Simulation summary

With LAK, we obtain for Ba2HfRuO6 (P4/mmm) (under biaxial strain of +0.8% in the (001) plane) (remark: not the ground state) a computed band gap of 0.00 eV.
Calculations on SnSi2O6 (C2) with GW (G0W0@PBE) yield a computed band gap of 6.11 eV.
With r²SCAN+rVV10, we obtain for BaSrZn2O2S2 (Amm2) (under biaxial strain of -1.5% in the (001) plane) a computed band gap of 2.67 eV.
With hybrid DFT (HSE06), we obtain for Pb2BiTaO6 (Amm2) (shear strain of +1.12% between the [001] and [100] directions) a computed band gap of 2.55 eV.
With HSE06@PBE, we obtain for GeSiC2 (P63mc) a computed band gap of 3.24 eV.
Calculations on VCu2Ge (P4/mmm) (at the lattice parameters of VZn2Ge) with DFT-PBEsol yield a computed band gap of 0.00 eV.
Calculations on Li2CaSiO4 (P3121) (uniaxial strain ∥ [0001]: +1.2%) with DFT-PBEsol yield a computed band gap of 4.79 eV.
With GW (G0W0@PBEsol), we obtain for GeZr2O6 (C222) a computed band gap of 6.61 eV.